Computed values

formula & theory & mass density [g cm⁻³] & decomposition energy (negative if stable) [meV per atom] & cohesive energy per atom [eV/atom] & experiment \\
\hline
wurtz-stannite MgCu2SiS4 & r²SCAN & 3.43 & 2 & 4.09 & density 3.392 g/cm³ (orthorhombic, from X-ray cell) \\